Calculated properties

Formula & Symmetry & Functional & Result \\
\hline
lithium tetraiodogallate (LiGaI$_{4}$) & #14 & r2SCAN+rVV10 & field gradient Vzz (Li) 0.036 ×10²¹ V/m²; field gradient's asymmetry (Li) 0.47; quadrupole coupling size (Li) 0.035 MHz; highest NQR line (Li) 0.018 MHz; field gradient Vzz (Ga) 2.02 ×10²¹ V/m²; field gradient's asymmetry (Ga) 0.98 \\
C$_{16}$H$_{12}$FeO$_{2}$Se & #2 & r2SCAN+rVV10 & field gradient Vzz (Fe) 8.76 ×10²¹ V/m²; field gradient's asymmetry (Fe) 0.42; field gradient Vzz (Se) -49.3 ×10²¹ V/m²; field gradient's asymmetry (Se) 0.82 \\
LiErO2 & P21/c & r²SCAN & field gradient Vzz (Li) 0.34 ×10²¹ V/m²; field gradient's asymmetry (Li) 0.98; quadrupole coupling size (Li) 0.330 MHz; highest NQR line (Li) 0.190 MHz \\
RbCrSnTe3 & P21/m & r2SCAN+rVV10 & field gradient Vzz (Rb) -3.32 ×10²¹ V/m²; field gradient's asymmetry (Rb) 0.04; quadrupole coupling size (Rb) 10.7 MHz; highest NQR line (Rb) 5.37 MHz; field gradient Vzz (Cr) 0.57 ×10²¹ V/m²; field gradient's asymmetry (Cr) 0.64 \\